* In4AlGaSe3S3 (space group Cm), +2% biaxial strain in the (001) plane, other dimensions held: LDA harmonic mean of the directional hole effective masses 0.397 mₑ
* AuNiSn$_2$ (space group P$\bar{6}$m2), (0001) biaxial strain, ε = -2.4%: AM05 density of states within about 0.2 eV of the Fermi energy 0.361 states/eV per atom, energy relative to the unstrained structure 11.18 meV per atom, direction-averaged in-plane stress σ$_{ip}$ (positive for tension) -3.900 GPa
* MnO$_8$Si$_2$Sr$_2$ (space group P4bm): PBE+U maximum spin magnetic moment on a single atom 2.900 μB
* C$_2$Ca$_3$Sn$_2$Zr$_3$ (space group P$\bar{4}$m2), at the lattice parameters of Sr$_3$Zr$_3$Sn$_2$C$_2$: PBEsol density of states within about 0.2 eV of the Fermi energy 0.594 states/eV per atom